| Crystal | Space group | Case | Theory | Remark | Result |
|---|---|---|---|---|---|
| Pb₂HfRuO₆ | #87 | - | r2SCAN+rVV10 | - | density of states within about 0.4 eV of the Fermi level 0.259 states/eV per atom; spin polarisation near the Fermi level -98.95 %; largest spin moment on one atom 1.235 μB |
| Sc2RuAgC | P4/mmm | Fe substituting for Ru, 1 in 6 | r2SCAN+rVV10 | - | density of states within about 0.4 eV of the Fermi level 0.492 states/eV per atom; spin polarisation near the Fermi level -7.00 %; net spin moment of the cell 1.96 μB; largest spin moment on one atom 2.217 μB |
| Cs₂SbOF₅(100) surface | #107 | 12.6 Å film | HSE06 hybrid DFT | - | electron affinity 2.08 eV |
| Y₄Pd₃Cu | #25 | neutral Cu on the Y site (next to 2 Cu and 5 Pd), 32-atom cell | r2SCAN+D3(BJ) | - | density of states within about 0.4 eV of the Fermi level 0.647 states/eV per atom |
| Nb7Mn6 | R-3m | (10-11) surface, 8.4 Å film | r2SCAN meta-GGA | - | mean distance to the nearest neighbour 2.598 Å; distance between the film's outermost nuclei 8.241 Å; shortest distance between two atoms 2.491 Å |
| Hf₅Si₃ | #162 | Ba dopant on a Hf site (15-fold site), 1 in 30 | vdW-DF-cx | doubtful: it includes the strain energy of another functional's geometry | substitution energy 3.48 eV |
| CsRbHCl | #160 | - | PBEsol+D3(BJ) | - | shear modulus (Hill average) 8.19 GPa; Young's modulus (Hill average) 20.65 GPa; elastic constant C11 22.89 GPa; elastic constant C12 7.80 GPa; elastic constant C13 11.19 GPa |
| Cs₂PoBr₆ | #225 | - | HISS | - | calculated widest gap near the Fermi level 3.586 eV; calculated gap between filled and empty levels 3.586 eV |
| Sn₂S₃ | #11 | - | r2SCAN+rVV10 | - | mean spacing of the layers 6.075 Å |
| RhPt₂Pd₈(001) surface | #12 | 11.8 Å film | HSE06 hybrid DFT | - | work function 4.94 eV |
| CoCu₈(101) surface | #139 | 9.7 Å film | DFT (PBEsol) | - | surface energy 2.07 J/m² |
| La₂Sc₄As₂S | #8 | - | SevenNet-l3i5 (machine-learned potential) | - | shear modulus (Hill average) 23.96 GPa; Young's modulus (Hill average) 63.63 GPa; highest zone-centre vibration of the computed cell 309.9 cm⁻¹; energy of mixing from Sc6As2S and La6As2S in the C2/m structure 64.11 meV/atom; Poisson's ratio (Hill average) 0.328; longitudinal speed of sound in a polycrystal 4.375 km/s |